Simulation summary

formula; space group; method; CIELAB lightness; a*; b*; chroma C*
Ba3Pd2Sn4; C2/m; r²SCAN; 70; 5; 5; 7
monoclinic Zr₂TiTe₆; C2/m; r2SCAN+rVV10; 64; 6; 1; 6
LaGaC; C2/m; r²SCAN; 77; -3; 5; 6
Ba2GaBiSb; Pmmn; r2SCAN+rVV10; 66; 2; 1; 2
Ni2RuIr; I-4m2; r²SCAN; 90; -1; 2; 2
Sc3ZrZn4; P4/mmm; r²SCAN; 77; 0.00; 3; 3
orthorhombic Ca₃Ag₂Ge₃; Cmcm; r²SCAN; 74; 1; -5; 5
tetragonal Pd₁₂Cu₃Au; P4/mmm; r²SCAN; 85; 1; 2; 3